Calculated properties

RbBe2PS (space group No. 107), gap: G0W0, wavelength: 589, thickness: 500
functional: r2SCAN with independent particles and G0W0's gap, where absorption reaches 1 per μm
remark: by direct transitions alone, 0.82 eV above the indirect gap
photon energy at which the absorption coefficient reaches 1 μm⁻¹: 4.22 eV

CoMnTe2 (space group No. 49)
functional: r2SCAN+rVV10
ΔHf: -0.2 eV/atom